Nd4HgS2 (space group R-3m) was studied in Meep, on r²SCAN, where its WGP extinction ratio at 365 nm equals 13.8 dB and its transmission of the wire grid at 365 nm equals 62 %. UOsGa3 (space group Pm-3m) was studied in Meep, on r²SCAN, where its WGP extinction ratio at 365 nm equals 33.2 dB and its transmission of the wire grid at 365 nm equals 64 %. Within Meep, on r²SCAN+rVV10, SrRhP (space group Pnma) is found to have a WGP extinction ratio at 365 nm of 14.1 dB and a transmission of the wire grid at 365 nm of 65 %. LiPr4IrO8 (space group Cmmm) was studied in Meep, on r²SCAN with the gap of HSE06, where its WGP extinction ratio at 365 nm equals 1.6 dB and its transmission of the wire grid at 365 nm equals 92 %. Within Meep, on r²SCAN, MnPd6Tl (space group I4mm) is found to have a WGP extinction ratio at 365 nm of 24.8 dB and a transmission of the wire grid at 365 nm of 66 %. ScNbGe (space group I4/mmm) (gap: HSE06, wavelength: 365, period: 100, width: 30, height: 150) was studied in Meep, on PBEsol, where its WGP extinction ratio at 365 nm equals 28.8 dB and its transmission of the wire grid at 365 nm equals 65 %. Within Meep, on r²SCAN+rVV10, HfTaFe4 (space group P-3m1) is found to have a WGP extinction ratio at 365 nm of 31.5 dB and a transmission of the wire grid at 365 nm of 66 %. Within Meep, on r²SCAN with the gap of HSE06, Sr2RuTaO6 (space group P2_1/c) is found to have a WGP extinction ratio at 365 nm of 0.1 dB and a transmission of the wire grid at 365 nm of 96 %. PdS (space group P4_2/mmc) was studied in Meep, on r²SCAN, where its WGP extinction ratio at 365 nm equals 26.2 dB and its transmission of the wire grid at 365 nm equals 65 %. β-Ta2N was studied in Meep, on r²SCAN, where its WGP extinction ratio at 365 nm equals 35.5 dB and its transmission of the wire grid at 365 nm equals 64 %. Within Meep, on r²SCAN, FeB2 (space group Pnma) (gap: own, wavelength: 365, period: 100, width: 30, height: 150) is found to have a WGP extinction ratio at 365 nm of 42.6 dB and a transmission of the wire grid at 365 nm of 62 %. Mg6Cu16Si7 (space group Fm-3m) was studied in Meep, on r²SCAN, where its WGP extinction ratio at 365 nm equals 30.6 dB and its transmission of the wire grid at 365 nm equals 70 %. Sr2CaGe2N2 (space group P21/m) was studied in Meep, on r²SCAN, where its WGP extinction ratio at 365 nm equals 16.9 dB and its transmission of the wire grid at 365 nm equals 70 %. Within Meep, on r²SCAN+rVV10, Sc3Te4 (space group R3m) is found to have a WGP extinction ratio at 365 nm of 20.0 dB and a transmission of the wire grid at 365 nm of 67 %. rock-salt ScBi (space group Fm-3m) (gap: HSE06, wavelength: 365, period: 100, width: 30, height: 150) was studied in Meep, on PBEsol, where its WGP extinction ratio at 365 nm equals 31.1 dB and its transmission of the wire grid at 365 nm equals 67 %. Within Meep, on r²SCAN+rVV10, Y3Ni3Sb4 (space group I-43d) is found to have a WGP extinction ratio at 365 nm of 36.4 dB and a transmission of the wire grid at 365 nm of 64 %. ScTiO (space group P4/nmm) was studied in Meep, on r²SCAN, where its WGP extinction ratio at 365 nm equals 21.1 dB and its transmission of the wire grid at 365 nm equals 66 %. Within Meep, on r²SCAN, Ti3AlN (space group Pm-3m) is found to have a WGP extinction ratio at 365 nm of 31.5 dB and a transmission of the wire grid at 365 nm of 66 %. Within Meep, on r²SCAN, pyrite-type NiSe2 (space group Pa-3) (gap: own, wavelength: 365, period: 100, width: 30, height: 150) is found to have a WGP extinction ratio at 365 nm of 25.9 dB and a transmission of the wire grid at 365 nm of 66 %. Within Meep, on PBEsol, La3Ni2Ge2 (space group Pbcm) (gap: HSE06, wavelength: 365, period: 100, width: 30, height: 150) is found to have a WGP extinction ratio at 365 nm of 28.8 dB and a transmission of the wire grid at 365 nm of 66 %. Y12Co6Al (space group Im-3) was studied in Meep, on r²SCAN, where its WGP extinction ratio at 365 nm equals 23.6 dB and its transmission of the wire grid at 365 nm equals 66 %. Within Meep, on r²SCAN, L12 FeNi3 (space group Pm-3m) is found to have a WGP extinction ratio at 365 nm of 28.2 dB and a transmission of the wire grid at 365 nm of 73 %. Au2V2O7 (space group C2/c) (gap: own, wavelength: 365, period: 100, width: 30, height: 150) was studied in Meep, on r²SCAN+U, where its WGP extinction ratio at 365 nm equals 8.1 dB and its transmission of the wire grid at 365 nm equals 80 %. Within Meep, on r²SCAN, HfTaPd6 (space group P4/mmm) is found to have a WGP extinction ratio at 365 nm of 44.7 dB and a transmission of the wire grid at 365 nm of 62 %. Dy2Tl (space group Pmmn) was studied in Meep, on r²SCAN, where its WGP extinction ratio at 365 nm equals 27.8 dB and its transmission of the wire grid at 365 nm equals 65 %. Heusler Fe2TiSn was studied in Meep, on r²SCAN, where its WGP extinction ratio at 365 nm equals 32.3 dB and its transmission of the wire grid at 365 nm equals 65 %. Within Meep, on r²SCAN+rVV10, MnTa3Se8 (space group Imm2) is found to have a WGP extinction ratio at 365 nm of 22.4 dB and a transmission of the wire grid at 365 nm of 68 %. Fe7Ni5 (space group Cmmm) was studied in Meep, on r²SCAN, where its WGP extinction ratio at 365 nm equals 29.1 dB and its transmission of the wire grid at 365 nm equals 68 %. Within Meep, on r²SCAN, Ruddlesden-Popper Sr3Mo2O7 (space group I4/mmm) is found to have a WGP extinction ratio at 365 nm of 1.2 dB and a transmission of the wire grid at 365 nm of 91 %. SrZnSn (space group P6_3/mmc) was studied in Meep, on r²SCAN, where its WGP extinction ratio at 365 nm equals 28.4 dB and its transmission of the wire grid at 365 nm equals 65 %. Within Meep, on r²SCAN, CsCl-type LaCd (space group Pm-3m) is found to have a WGP extinction ratio at 365 nm of 17.2 dB and a transmission of the wire grid at 365 nm of 61 %. FeTi2O5 (space group Cmcm) was studied in Meep, on r²SCAN+U with the gap of HSE06, where its WGP extinction ratio at 365 nm equals 1.9 dB and its transmission of the wire grid at 365 nm equals 92 %.